Computed values

- diamond cubic Si (Fd-3m), Al substituting for Si, 1 in 32: PBEsol substitution energy 0.9 eV
- trigonal Zn$_{6}$S$_{5}$Se (P3m1, no. 156), Al$_{Zn}$ (site 4 of 6), 1 in every 18 substituted: PBE substitution energy 0.9 eV
- rhombohedral ordered CdSn$_{0.5}$Ge$_{0.5}$O$_{3}$ (R3, no. 146), Al$_{Ge}$, 1 in every 4 substituted: PBEsol (remark: doubtful) substitution energy -1.6 eV
- hexagonal Ti$_{3}$Se$_{4}$ (P6$_{3}$/m, no. 176), Te$_{Se}$ (4-fold site), 1 in every 16 substituted: r²SCAN substitution energy 0.9 eV
- cuprite (copper(I) oxide), Zn$_{Cu}$, 1 in every 16 substituted: SevenNet-l3i5+D3(BJ) (machine-learned potential) substitution energy -1.1 eV
- monoclinic ordered Sn$_{0.125}$Ge$_{0.875}$Se (Cm, no. 8), Cl$_{Se}$ (site 6 of 6), 1 in every 16 substituted: rVV10 substitution energy -0.1 eV
- hexagonal ordered W$_{0.5}$Mo$_{0.5}$S$_{2}$ (P$\bar{6}$m2, no. 187), I$_{S}$ (next to 3 W), 1 in every 16 substituted: rev-vdW-DF2 (remark: doubtful: it includes the strain energy of another functional's geometry) substitution energy 2.4 eV
- monoclinic PbSi$_{5}$C$_{6}$ (Cm, no. 8), Ge$_{Si}$ (site 3 of 5), 1 in every 10 substituted: RPBE (remark: doubtful: it includes the strain energy of another functional's geometry) substitution energy 1.1 eV